Simulation summary

Q: What does r2SCAN meta-GGA give for an O atom (bonded to 2 Ga and 1 Zn; 2.30 Å from the defect) at an O vacancy holding one H (charge +1; as H on metal; the missing O was bonded to 2 Ga and 1 Zn; nearest metals Ga at 1.7 Å, Zn at 1.8 Å, Ga at 2.1 Å, Zn at 3.6 Å and In at 3.6 Å) in a-InGaZnO4 obtained at a quenching rate of 3 K ps⁻¹ (remark: not checked against measurements; a learned potential made the glass; includes a lasting rearrangement of the glass; without the cell's charged background, about 0.2 eV higher per unit of positive charge; with the core hole its sign may differ)?
A: The ΔE_B(O 1s, initial state) with respect to the pristine-film O average is 0.10 eV and the initial-state chemical shift of the O 1s XPS binding energy from the same atom's defect-free value is 0.67 eV.